Simulation summary

We ran r²SCAN+rVV10 on polar Pca2₁ Hf$_{0.5}$Zr$_{0.5}$O$_{2}$ with cation-site fractions of 6.25% Gd and 6.25% Ta (fully relaxed, one Hf$_{14}$Zr$_{14}$Gd$_{2}$Ta$_{2}$O$_{64}$ SQS, lowest unconstrained polarization switching pathway found for 32 f.u.) (remark: not checked against measurements; its saddle is one of uniform reversal) and found that its switching barrier is 43.9 meV per formula unit.
We ran DFT (r2SCAN) on polar o-HfO$_{2}$ co-doped with cation-site Y (6.25%) and anion-site F (3.12%) (zero external stress, single Hf$_{30}$Y$_{2}$O$_{62}$F$_{2}$ SQS cell, concerted ferroelectric switching via tetragonal geometry) (remark: not checked against measurements; the tetragonal structure is distorted) and found that its switching barrier is 78.2 meV per formula unit, its energy of the reversed state relative to the start, with the dopants left in place is 11.4 meV per formula unit and its spontaneous polarization (half the charge switched along c) is 48.4 μC/cm².